Calculated properties

Within HSE06 hybrid DFT, the Sc-N pair (Sc_{Hf}–N_{O}) in monoclinic HfO2 (charge +1, spin 1/2, on the O site with 3 Hf at a mean 2.08 Å, about C1 symmetry, nucleus: Hf with 7 O at 2.07 to 2.26 Å, 3.1 Å from the atom with the most spin) (remark: the isotropic part lacks core polarization) is found to have a principal ¹⁷⁷Hf hyperfine value (smallest in size) of 16.7 MHz, a principal ¹⁷⁷Hf hyperfine value (middle in size) of 16.8 MHz and a principal ¹⁷⁷Hf hyperfine value (largest in size) of 21.3 MHz.